First-principles data

GW (G0W0 from HSE06) predicts that Si5Sn (I-4m2, no. 119) (+3% uniaxial strain along [001], other dimensions held) has a theoretical smallest valence-to-conduction band gap at the same k-point of 1.129 eV.
DSH gives B3 BeS (+1% biaxial strain in the (110) plane) a theoretical smallest valence-to-conduction band gap at the same k-point of 7.214 eV.
DFT (LDA) gives S2SeTeZn4 (I-42m, no. 121) a theoretical smallest valence-to-conduction band gap at the same k-point of 1.220 eV.
evGW0@r²SCAN gives AlInK2O4 (P2/m, no. 10) a theoretical smallest valence-to-conduction band gap at the same k-point of 5.435 eV.
GLLB-SC gives 8H-CSi (at 5 GPa) a theoretical smallest valence-to-conduction band gap at the same k-point of 4.103 eV. Measurements on CSi (cubic, F-43m) at ambient pressure find a smallest direct gap of 6.0 eV (300 K).
PBE0 predicts that Ca3F2Ge (Cmcm, no. 63) has a theoretical smallest valence-to-conduction band gap at the same k-point of 2.072 eV, a polycrystalline shear modulus in the Voigt-Reuss-Hill approximation of 27.00 GPa, an E_Hill of 67.50 GPa, a VRH Poisson's ratio of 0.250, a longitudinal sound speed in the polycrystalline material of 5.245 km s⁻¹ and a v_t (polycrystal) of 3.028 km s⁻¹.
B1WC predicts that HfS2Se2Sn (Pm, no. 6) (remark: doubtful: the step to a band edge, which was taken from another method's bands, may not hold here) has a theoretical smallest valence-to-conduction band gap at the same k-point of 1.226 eV.
GW (G0W0 from r²SCAN) predicts that zinc-blende CdS (F-43m) (+3% shear strain between [110] and [001]) has a theoretical smallest valence-to-conduction band gap at the same k-point of 2.170 eV. In experiments on unstrained CdS (cubic, F-43m), the band gap is 2.41 eV.
HSE06+D3(BJ) predicts that ordered GaSe0.75S0.25 (P6_3mc, no. 186) (+1.2% biaxial strain in the (0001) plane) has a theoretical smallest valence-to-conduction band gap at the same k-point of 1.662 eV, a strain energy E_s of 2.686 meV atom⁻¹ and a half-trace of the in-plane stress tensor (compression negative) of 1.533 GPa.
M05-2X gives BiSc3SeTe5 (Cm, no. 8) (-2% biaxial strain in the (100) plane) a theoretical smallest valence-to-conduction band gap at the same k-point of 3.518 eV.
DFT (r2SCAN) gives CdS2Te3Zn4 (R3m, no. 160) (+1.6% biaxial strain in the (10-10) plane) a theoretical smallest valence-to-conduction band gap at the same k-point of 0.732 eV.
DD-RSH-CAM gives CsGaTe2 (C2/c, no. 15) a theoretical smallest valence-to-conduction band gap at the same k-point of 2.873 eV.
MN12-SX predicts that germanane (GeH) (P-3m1, no. 164) (on the lattice of SiH) has a theoretical smallest valence-to-conduction band gap at the same k-point of 1.350 eV.
HISS gives Zr2Pt2GaP (I-42d) a theoretical smallest valence-to-conduction band gap at the same k-point of 1.607 eV.
HSE12 gives GeSi2 (P-3m1, no. 164) (-3% biaxial strain in the (0001) plane) a theoretical smallest valence-to-conduction band gap at the same k-point of 2.491 eV.
hybrid DFT (HSE06) gives K4O6SSe (P3m1, no. 156) (-3% biaxial strain in the (0001) plane) a theoretical smallest valence-to-conduction band gap at the same k-point of 5.904 eV.